Simulation summary

According to DFT-r2SCAN, Fe₂LuLaO₆ (space group #155) (remark: doubtful: the cell and its end members may not have kept one structure) has an alloy formation enthalpy from the R3̄c parent compounds LaFeO₃ and LuFeO₃ of 14.44 meV/atom.